First-principles data

| Crystal | Symmetry | Method | Density of states within about 0.2 eV of the Fermi level [states/eV per atom] | Mean Fermi velocity [10⁵ m/s] |
|---|---|---|---|---|
| HfZrMo | I4mm | SG4 | 1.527 | 2.977 |